DFT results

CaLaCo4Ge4 in P4/mmm by r²SCAN => volume 16.8 Å³ per atom
Ni2ZnSb in Fm-3m, (110) facet, spin-paired calculation by r²SCAN => surface energy 0.76 J/m²
LaPd2Ga3 in P6/mmm, (11-21) facet by r²SCAN => surface energy 1.21 J/m²
Pd8Ag in I4/mmm, (100) facet by r²SCAN => surface energy 1.69 J/m²
Zn3TeS2 in Cc, (010) facet by r2SCAN+rVV10 => semilocal electron affinity 3.73 eV, semilocal ionisation energy 5.80 eV
ReAlGe in I4mm by r2SCANh => formation energy -0.33 eV per atom
Ba2Sn3S8 in C2/m by r²SCAN => formation energy -1.08 eV per atom
HfSeS in P3m1 by r2SCAN+D4 => density 6.61 g/cm³, energy above competing phases 2 meV/atom
Ag2GeS3 in Cmc21 by r²SCAN => density 4.76 g/cm³, energy above competing phases 5 meV/atom, cohesive energy 3.38 eV/atom; vs experiment: density = 4.82 g/cm³ (orthorhombic, experimental)
Ag2BeSiS4 in Pc by HSE06 => theoretical least direct gap 3.58 eV
ordered PbTe0.8Se0.2 in I4/mmm by HSE06 => theoretical least direct gap 0.86 eV
ordered Zr0.125Ti0.875V2O4 in I-42m by r2SCAN+U => largest atomic moment 2.14 μB, magnetisation 0.00 T, lead of parallel spins over the best other order -207 meV per magnetic atom